We ran DFT (PBEsol) on Mg6HfO8 (Fm-3m) and found that its average volume per atom is 10 A^3/atom.
We ran MACE-MPA-0 (machine-learned potential) on Hf2CrMn3 (R-3m) and found that its compression modulus is 182 GPa.
When Mg2BeCdS4 (R3m) is calculated with r2SCAN meta-GGA, the harmonic average of the effective mass of holes over crystal directions is 0.787 m₀.
When CSi7 (No. 115) is calculated with LAK, the average volume per atom is 18 A^3/atom.
We ran PET-MAD-S 1.6 (machine-learned potential) on RhCu3 (No. 25) (remark: without LO-TO splitting) and found that its top zone-centre optical mode is 271 cm-1.
When TiSiC2 (No. 160) is calculated with DFT (PBEsol), the polycrystalline shear modulus in the Voigt-Reuss-Hill approximation is 59.39 GPa, the E_VRH is 161.5 GPa, the elastic stiffness coefficient c11 is 346.3 GPa, the elastic stiffness coefficient c12 is 117.4 GPa and the elastic stiffness coefficient c13 is 103.4 GPa.
When BaZn2GeAl (No. 107) is calculated with DFT (PBEsol), the compression modulus is 58 GPa.
We ran r2SCAN meta-GGA on ZnIn4P4Se (No. 160) and found that its lowest optical phonon frequency at Γ (imaginary shown as negative) is 37.47 cm-1.
We ran r2SCAN meta-GGA on Sr2Sb2O7 (Imma) and found that its distance from O to its farthest first-shell neighbor is 2.030 Å.
We ran r²SCAN+rVV10 on YFe2P2 (No. 139) and found that its E_f is -0.9 eV per atom.
When CsH2N (No. 8) (+2% equibiaxial strain in (100)) is calculated with HSE06 hybrid DFT, the calculated bandgap is 3.1 eV.
We ran DFT (PBEsol) on BeMg3S4 (P-43m) and found that its νH is 0.336, its speed of sound (longitudinal, polycrystalline) is 6.760 km s⁻¹, its polycrystalline shear wave velocity is 3.358 km s⁻¹ and its ΘD (elastic) is 412.0 K.